Calculated properties

Formula & Symmetry & Functional & Result & observed \\
\hline
Gd4Mg2Ni2Ag & Cmmm & r2SCAN & E_form -0.22 eV per atom & - \\
thallium indium diselenide & P6_3/mmc & HSE06 & calculated Eg (direct) 1.25 eV & TlInSe2 (TlSe type, I4/mcm): smallest direct gap = 1.36 eV (single crystal, forbidden direct transition, extrapolated to zero pressure, optical absorption) \\